{"compound": "free-standing (001) slab of polar orthorhombic (Pca21) HfO2 with 2 cation layers", "system": "polar axis along c, 2 H2O adsorbed on each surface and 1 H⁺ transferred from the positive to the negative surface per 26 Å² cell", "method": "r2SCAN+rVV10", "remark": "not checked against measurements", "mean bond length ⟨d⟩ between H2O and its 1 cation neighbour on the face with negative bound charge [Å]": 2.27, "mean atoms-in-molecules (AIM) charge of H2O linked to 1 cation on the negatively poled face [e]": 0.00}
{"compound": "free-standing (101) slab of polar orthorhombic (Pca21) Hf0.5Zr0.5O2 with 8 cation layers", "system": "polar axis along c, alternating Hf and Zr planes, 2 H2O adsorbed per 37 Å² surface cell on each side", "method": "r2SCAN+rVV10", "remark": "not checked against measurements; it may have no barrier to the lower form; only metastable", "average M–H2O bond length for H2O attached to 1 metal center at the P+ surface [Å]": 2.32, "avg. Bader partial charge of H2O (bound to 1 cation, positive polar surface) [e]": 0.01}
{"compound": "a free-standing (001) film of 2 cation layers cut from polar orthorhombic (Pca21) ZrO2", "system": "polar axis c, with 2 H2O taken up on each face and 1 × (H⁺ taken off on the positive face and H⁺ added on the negative face) per 27 Å² cell", "method": "r2SCAN+rVV10", "remark": "not checked against measurements", "mean bond length ⟨d⟩ between H2O and its 1 cation neighbour on the face with negative bound charge [Å]": 2.29, "mean atoms-in-molecules (AIM) charge of H2O linked to 1 cation on the negatively poled face [e]": -0.02}